{"compound": "orthorhombic TlRh2O4", "space_group": "Pnma", "method": "r²SCAN", "theoretical density [g/cm³]": 9.53, "formation energy with respect to competing phases [meV per atom]": 93, "E_coh [eV/atom]": 4.29, "density of states at the Fermi energy [per eV per atom]": 0.30}
{"compound": "triclinic SrTh4(AsO4)6", "space_group": "P1", "method": "r²SCAN", "theoretical density [g/cm³]": 5.85, "formation energy with respect to competing phases [meV per atom]": -17, "E_coh [eV/atom]": 5.66}
{"compound": "monoclinic CsRbSc4Hf6N12", "space_group": "P2/m", "method": "r²SCAN", "theoretical density [g/cm³]": 8.64, "formation energy with respect to competing phases [meV per atom]": 28, "E_coh [eV/atom]": 6.54, "density of states at the Fermi energy [per eV per atom]": 0.10}
{"compound": "monoclinic AlNbTe2I5", "space_group": "C2/m", "method": "r2SCAN+rVV10", "theoretical density [g/cm³]": 4.86, "formation energy with respect to competing phases [meV per atom]": 31, "E_coh [eV/atom]": 3.11}
{"compound": "monoclinic Mg2HgTe3", "space_group": "Cc", "method": "r2SCAN+rVV10", "theoretical density [g/cm³]": 5.17, "formation energy with respect to competing phases [meV per atom]": 12, "E_coh [eV/atom]": 2.71}
{"compound": "tetragonal Hf8Ge7Te8", "space_group": "P-4m2", "system": "no spin", "method": "r²SCAN", "theoretical density [g/cm³]": 9.62, "E_coh [eV/atom]": 4.87, "density of states at the Fermi energy [per eV per atom]": 0.184}
{"compound": "orthorhombic Ti7V2B6C5", "space_group": "Cmmm", "method": "r²SCAN", "theoretical density [g/cm³]": 4.91, "formation energy with respect to competing phases [meV per atom]": 38, "E_coh [eV/atom]": 6.84, "density of states at the Fermi energy [per eV per atom]": 0.30}
{"compound": "hexagonal Ni3Sn", "method": "r²SCAN", "theoretical density [g/cm³]": 9.77, "formation energy with respect to competing phases [meV per atom]": 8, "E_coh [eV/atom]": 4.43, "density of states at the Fermi energy [per eV per atom]": 0.51}